Computed values

We ran rev-vdW-DF2 on the reaction (Cp)* → CHCHCHCHCH* on Ni/Si-terminated NiSi(010) (axes b < a < c) (remark: the barrier may be too low, as DFT didn't follow the whole path) and found that its transition-state C–C bond length for the bond being broken is 2.10 angstrom, its imaginary frequency of the transition state (magnitude, rigid slab) is 254 cm⁻¹, its q_ads(TS), net Bader charge is -1.98 e and its change in forward activation energy on including zero-point energy is -0.07 eV.
We ran rev-vdW-DF2 on the reaction cyclo[CCCH2CH2CH(O)CH]* → CCH2CH2CH(O)CHC* on Ru(0001) and found that its transition-state C–C bond length for the bond being broken is 1.90 angstrom, its imaginary frequency of the transition state (magnitude, rigid slab) is 352 cm⁻¹, its q_ads(TS), net Bader charge is -1.21 e and its change in forward activation energy on including zero-point energy is -0.04 eV.